{"formula": "Sr2CaIn4O9", "sg": "R32, No. 155", "xc": "GGA-PBEsol", "remark": "doubtful: the cell and its end members may not have kept one structure", "formation energy referenced to the R32 phases of Sr3In4O9 and Ca3In4O9 [meV per atom]": 9.125}